crystal & space group & method & result \\
\hline
orthorhombic La$_3$Al$_2$Ge$_2$ & No. 71 & r²SCAN & heat of formation -0.81 eV per atom \\
Mn2FeGa3 & P4/mmm & r²SCAN & magnetization M 0.00 Bohr magnetons per atom \\
cubic GeSi$_7$ & No. 215 & r2SCAN+rVV10 & shear modulus of elasticity 67 GPa; E-modulus 163 GPa \\
cubic AcSb & No. 225 & HSE06 & theoretical minimum direct energy gap 0.68 eV \\